First-principles data

Q: What does r2SCAN give for a (110)-oriented ordered CsHg0.75Zn0.25In0.5Al0.5Te3 surface (#15)?
A: The surface energy is 0.22 J/m2.

Q: What does r2SCAN give for the (102) surface of Sr4TiTa3O12 (P4/mmm)?
A: The surface energy is 1.29 J/m2.

Task: estimate the r2SCAN result for a (103)-oriented Ir4TiLa2Si3 surface (#115).
Answer: surface energy 1.66 J/m2

Q: What does r2SCAN give for a (10-11)-oriented Ta2Au3Cu3Te8 surface (#160) (remark: may be polar)?
A: The surface energy is 0.49 J/m2.

Task: estimate the r2SCAN+rVV10 result for a (0001)-oriented BiSbTe3 surface (#160).
Answer: surface energy 0.16 J/m2

Task: estimate the r2SCAN result for a (112)-oriented SnMgP2 surface (#115).
Answer: surface energy 0.78 J/m2

Q: What does r2SCAN give for a (2-10)-oriented Ni13Co2 surface (#2)?
A: The surface energy is 2.17 J/m2.

Task: estimate the r2SCAN result for the (101) surface of LaPtAl3 (I4mm).
Answer: surface energy 1.47 J/m2

Task: estimate the r2SCAN result for a (001)-oriented L10 CuNi surface.
Answer: surface energy 2.07 J/m2

Task: estimate the r2SCAN result for a (011)-oriented PtHo2 surface (#62).
Answer: surface energy 1.24 J/m2

Q: What does r2SCAN give for a (10-11)-oriented Be2Ni3Si surface (#164) (no spin)?
A: The surface energy is 2.18 J/m2.

Task: estimate the r2SCAN+rVV10 result for a (10-2)-oriented surface of lead fluorosilicate (PbSiF6) (#13).
Answer: surface energy 0.37 J/m2